First-principles data

a-SiO2 with a surface OH coverage of 4.1 per nm², chlorotrimethylsilane adsorbed, 1.45 nm² cell | ωB97M-V//r2SCAN+rVV10 (remark: not checked against measurements; one patch of a glass that a learned potential made; the slab has a lower form) | molecular adsorption energy (negative if bound) -0.87 eV
gas-phase reaction [SiMe2]2 → 2 SiMe2 | ωB97M(2)//PBE0-D3(BJ) (remark: not checked against measurements) | dissociation enthalpy at 298 K 213.8 kJ/mol
F at the Cu(111)/β-Si3N4(0001) coincidence interface, one solute atom per 0.50 nm², matched at 9:1 surface cells, rotated by 0°, Si3N4 strained by -0.3% and -0.3% | DFT-PBEsol (remark: the same calculation in r2SCAN missed its lab check; an idealized interface, with no sites tried inside the Si3N4; the conductor would break within itself first; the fracture surfaces are metastable) | Rice-Wang change in the work of separation per solute atom (negative if embrittling) (solute on the Cu fracture surface) -0.54 eV
diamond cubic Si [Fd-3m], Cd on Si's site, charge -1, spin 1/2, about Cs symmetry, nucleus: Si with 4 Si at 2.34 to 2.36 Å, 6.12 Å from the atom with the most spin | hybrid DFT (HSE06) (remark: sensitive to the k-mesh) | net spin on the atom (in its Voronoi cell) 0.020 electrons | net s spin on the atom (in its PAW sphere) 0.001 electrons | net p spin on the atom (in its PAW sphere) 0.008 electrons | net d spin on the atom (in its PAW sphere) 0.001 electrons
α-Al2O3, V_O defect, charge -1, spin 1/2, about C1 symmetry, nucleus: O with 4 Al at 1.84 to 2.04 Å, 2.04 Å from the atom with the most spin | DD-PBE0 on HSE06 geometries (remark: this charge is never the stable one) | isotropic ¹⁷O hyperfine coupling a -50.7 MHz | axial ¹⁷O hyperfine coupling b (A∥ = a + 2b) -5.71 MHz | quadrupole coupling eQVzz/h of ¹⁷O 2.75 MHz | net spin on the atom (in its Voronoi cell) 0.047 electrons
amorphous In-Zn oxide (In:Zn = 1:2), O vacancy (charge +1; the missing O was bonded to 1 In and 2 Zn; nearest metals Zn at 1.9 Å, In at 2.0 Å, Zn at 2.9 Å, Zn at 3.3 Å and Zn at 3.4 Å) | DFT (r2SCAN) (remark: not checked against measurements; a learned potential made the glass; it may ionize in a larger cell; this form is never the stable one in HSE06) | standard deviation of the whole ESR pattern from In, Ga and H hyperfine splittings 254.7 mT | standard deviation of the whole ESR pattern from In, Ga and H hyperfine splittings (without the nucleus that adds most) 9.8 mT | participation ratio of the spin (as a share of a cell of about 160 atoms) 0.064
the gas-phase dissociation ZrI2⁻ → ZrI⁻ + I | ωB97M-V//ωB97X-D3(BJ) (remark: not checked against measurements; a ground state's spin is unsure) | dissociation energy at 0 K 4.29 eV
freestanding ZrO2 membrane with (001) faces and 6 cation layers, derived from the tetragonal P42/nmc polymorph, indexed on a 3.6 × 3.6 × 5.2 Å cell, with 2 × (O replaced by NH) on each face per 26 Å² cell | one-shot HSE06 on r2SCAN+rVV10 orbitals and geometries (remark: this method missed its lab check; sensitive to the arrangement of H; the k-mesh can miss a band edge) | ionisation energy (from the bulk band edge, mean of both faces) 6.88 eV
F in place of O in a stack of (010) monoclinic HfO2 between (110) W electrodes, 9.7 Å from the electrode's outer plane at interface 1, in the monoclinic HfO2, at a site bonded to 3 Hf, 9.4×10¹³ per cm² | LAK (remark: one site in one model; not checked against measurements) | formation energy at the electrode's Fermi level (against F2 molecules and O2 molecules) 0.32 eV
InGaZnO4 [P2/m], interstitial F next to interstitial H, with its cations ordered, net spin 2 μB at charge +2 and 1 μB at charge +1 | HISS (remark: the same atoms are lower as another defect; such values missed their lab check) | vertical emission energy if radiative (electron capture at charge +2) 2.12 eV | vertical photoionization energy (hole release from charge +2) 1.92 eV
amorphous oxide with a metal composition of In:Ga:Zn = 2:2:1, Zn atom (bonded to 4 O; 2.97 Å from the defect) at interstitial H (charge -1; as H on metal; nearest metals In at 1.9 Å, In at 1.9 Å, Zn at 3.0 Å, Ga at 3.3 Å and In at 3.4 Å) | LAK on r2SCAN geometries (remark: such values missed their lab check; a learned potential made the glass; usually not the lowest form at this charge) | quadrupole coupling C_Q of ⁶⁷Zn -26.8 MHz
3C-SiC [F-43m], Co on C's site | r2SCAN with HSE06 band edges (remark: less sure for a partly filled d or f shell; this method missed its lab check) | transition level above valence band (+2/+1) 0.57 eV | transition level below conduction band (+2/+1) 1.66 eV
O vacancy with added S near the amorphous SiO2/amorphous InGaZnO4 interface, 1.3 Å into the amorphous InGaZnO4 from interface 1 | DFT (r2SCAN) (remark: one site in one model; a lower structure may be missing; includes a wider rearrangement of the stack; not checked against measurements) | passivation reaction energy (negative if exothermic) exchanging atoms with orthorhombic S8 (Fermi level at mid-gap of amorphous InGaZnO4) 0.61 eV | passivation reaction energy (negative if exothermic) from H2S, releasing H2 (Fermi level at mid-gap of amorphous InGaZnO4) 0.89 eV
the reaction Rh(hfac)(CO)2* + O* → Rh(hfac)(CO)* + CO2* on Rh(211), hfac: hexafluoroacetylacetonate | optB88-vdW//rev-vdW-DF2 (remark: the same calculation in rev-vdW-DF2 missed its lab check; the saddle is only one stage's, and another may be higher; DFT didn't follow the whole path) | activation barrier from the separately adsorbed reactants 1.48 eV
amorphous oxide with a metal composition of In:Ga:Zn = 2:1:1, O atom (bonded to 1 Ga and 2 Zn; 3.23 Å from the defect) at an O vacancy (charge 0; the missing O was bonded to 1 In, 1 Ga and 1 Zn; nearest metals Ga at 1.5 Å, In at 1.9 Å, Zn at 2.5 Å, Ga at 3.4 Å and Zn at 3.5 Å) | DFT (r2SCAN) (remark: such values missed their lab check; a learned potential made the glass) | quadrupole coupling C_Q of ¹⁷O 4.30 MHz | field-gradient asymmetry η 0.63
adsorbed CF2 on a hydroxylated monoclinic HfO2(-111) slab with 2.3 terminal OH, 2.3 bridging OH and 2.3 H2O per square nanometre, coverage 0.76 per nm², intact | rev-vdW-DF2//r2SCAN+rVV10 (remark: not checked against measurements; at best metastable, as a reacted form is lower in r2SCAN+rVV10; a bond of the surface opens) | adsorption energy (negative if bound) -1.32 eV
aqueous-phase reaction SiH(SiH3)2-SiH3 + HF in the presence of HCl (Si–Si cleavage, Si cluster model), 3 further explicit waters, etchant at 1 mol/L, its parts already together, direct path with no adduct | PBE0-D3(BJ)/SMD//B3LYP-D4 (remark: this method missed its lab check; the change with temperature is unreliable) | log10 of the Eyring rate per bond in s⁻¹ (80 °C, 1 mol/L of preassociated etchant) -8.2
orthorhombic Si2CN4 [Aea2], Ge_Si defect | hybrid DFT (HSE06) (remark: this charge state isn't settled) | distance from the Ge atom to its nearest neighbour, N (charge 0) 1.80 Å | displacement of the Ge atom from the lattice site (charge 0) 0.07 Å | distance from the Ge atom to its nearest neighbour, N (charge -2) 2.00 Å | displacement of the Ge atom from the lattice site (charge -2) 0.54 Å
diffusion of the Al self-interstitial in bulk L12 Al3Sc | RPBE (remark: not checked against measurements) | migration barrier 0.05 eV
RuAl [Pm-3m], Zn on Al's site | RPBE (remark: not checked against measurements) | formation energy relative to that of Zn's most stable site (extreme Ru-rich limit, where a native defect costs no energy) 0.00 eV | formation energy relative to that of Zn's most stable site (extreme Al-rich limit, where a native defect costs no energy) 1.34 eV | formation energy relative to that of Zn's most stable site (chemical potentials midway between their two extremes) 0.30 eV
clean TiN(100), reaction [C6H13S]* + Ru(tmm)(CO)3 → [C6H13S]Ru(tmm)(CO)2* + CO (Ru(tmm)(CO)3 = tricarbonyl(trimethylenemethane)ruthenium) at a full inhibitor layer of hexanethiol (bound by HexSH → C6H13S* + ½ H2; 5.6 per nm²), 1.78 nm² cell, gas at 10 Pa | transition-state theory on optB88-vdW//r2SCAN+rVV10 (remark: not checked against measurements; from a constrained structure, not a true saddle; its electronic state is in doubt; the final products' energy is unknown; with estimated vibrations) | log10 of the net rate per site in s⁻¹, ignoring competing reactions (150 °C) -79.5 | log10 of the net rate per site in s⁻¹, ignoring competing reactions (250 °C) -64.8 | log10 of the net rate per site in s⁻¹, ignoring competing reactions (350 °C) -54.7
a free-standing (110) film of 4 cation layers cut from polar orthorhombic (Pca21) Hf0.5Zr0.5O2, polar axis c, Hf and Zr in alternate planes, bare | one-shot HSE06 on r2SCAN+rVV10 orbitals and geometries (remark: this method missed its lab check; the k-mesh can miss a band edge) | ionisation energy (from the bulk band edge, mean of both faces) 6.92 eV
a-SiCN:H with 21 at.% H (modeled as Si46N32C26H28), one CH4 molecule, at one cell's bottleneck, in a ring of 7 Si, 5 C and 2 N atoms, centred 1.33 Å from the nearest atom of the undisturbed glass, closest contact H to H 1.50 Å, at the transition state | r2SCAN+rVV10 (remark: the glass is a bond-switching model; bonds of the glass change; for the intact gas, which may also react with the glass) | Bader charge of the molecule -0.05 e | longest bond length in the molecule 1.086 Å | largest displacement of an atom of the glass 1.61 Å | strain energy of the glass 2.94 eV | strain energy that stays once the gas is removed 1.86 eV
BH3 adsorbed on the Mo(110) surface precovered with 7.1 × 10^14 F atoms/cm², 1.12 nm² cell | optB88-vdW//rev-vdW-DF2 (remark: the same calculation in rev-vdW-DF2 missed its lab check on clean surfaces; the layer rearranges into a higher form than its reference, and a lower one may exist) | adsorption energy (negative if bound) -2.13 eV | change in adsorption energy from the clean surface (positive if weaker) 0.67 eV
aqueous [Ti(NO2)(OH)3(H2O)] complex, distorted octahedral, singlet, ligand bound by 2 O; ligand, in any protonation state: nitrite | ωB97M-V/SMD//B3LYP-D4 with no outer waters | intrinsic atomic orbital charge on Ti 1.46 e | intrinsic atomic orbital charge on the NO2 ligand -0.60 e | mean intrinsic atomic orbital charge per hydroxide ligand -0.34 e | intrinsic atomic orbital charge on the water ligand 0.17 e | intrinsic atomic orbital charge on the most positive H 0.440 e
adsorbed O2 on Cu(111) | optB88-vdW//rev-vdW-DF2 (remark: the same calculation in rev-vdW-DF2 missed its lab check on binding energies) | harmonic free energy of adsorption at 10 Pa (200 °C) 0.13 eV | harmonic free energy of adsorption at 10 Pa (300 °C) 0.38 eV | harmonic free energy of adsorption at 10 Pa (400 °C) 0.62 eV
one In atom on suspended single-layer 1H-MoSe2 with two vertically aligned Se vacancies, one per face, at the transition state for passing through | r2SCAN+rVV10 (remark: the top is a crossing of two electronic states) | distance from the sheet's mid-plane 1.68 Å | Bader charge of In 0.35 e | Hirshfeld moment of In 0.00 μB | net spin moment 1 μB | shortest In-Mo distance 2.66 Å | deformation energy of the sheet 3.36 eV
tetragonal WSi2 [I4/mmm], Ru_W defect | DFT (r2SCAN) (remark: not checked against measurements; may not be converged with the cell's size) | solution energy (against bulk Ru and bulk W) 0.38 eV
an isolated pair of neutral Sr and Cd atoms, lowest electronic state found, relative to the separate atoms | scalar-relativistic Hartree-Fock (remark: not checked against measurements) | interaction energy (2.2 Å apart) 4.814 eV | interaction energy (2.4 Å apart) 3.019 eV | interaction energy (2.6 Å apart) 1.961 eV | interaction energy (2.8 Å apart) 1.361 eV | interaction energy (3 Å apart) 0.905 eV | interaction energy (3.25 Å apart) 0.507 eV
bilayer WS2 (0° twist, halfway between AbA BcB and AbA CaC), at +2% biaxial strain, sites lettered from the bottom, anions in capitals | DFT (LDA) (remark: not checked against measurements) | energy relative to AbA BcB stacking 19.05 meV per unit cell | interlayer spacing between the facing atomic planes 3.049 Å
gaseous MoO2Cl2(SMe2)⁻, doublet, anion of: dichloro(dimethyl sulfide)dioxomolybdenum | ωB97X-D3(BJ) | zero-point energy 2.361 eV
regular Si–Si bond near the Si(001)/Si4O5N2 interface, 1.0 Å into the Si from interface 1, total charge 0, reaction: Si-Si + HF → Si-F + H-Si | DFT (r2SCAN) (remark: one path at one site in one model; only H's modes are counted; not checked against measurements) | zero-point correction to the forward barrier (with hydrogen) -0.150 eV | zero-point correction to the forward barrier (with deuterium) -0.106 eV | zero-point correction to the reverse barrier (with hydrogen) -0.071 eV | zero-point correction to the reverse barrier (with deuterium) -0.050 eV | zero-point correction to the reaction energy (with hydrogen) -0.079 eV | zero-point correction to the reaction energy (with deuterium) -0.056 eV